crystal & space group & theory & formation energy [eV/atom] \\
\hline
CrAs$_3$O$_6$ & Aem2, #39 & r2SCAN+U & -1.53 \\
Cs$_4$SnCl$_6$ & P4/mnc, #128 & r2SCAN+rVV10 & -2.02 \\
BiAsTeSe2 & P21/c & r2SCAN+D4 & -0.20 \\
U$_3$MoSb$_5$ & P6$_3$/mcm, #193 & r2SCAN+rVV10 & -0.46 \\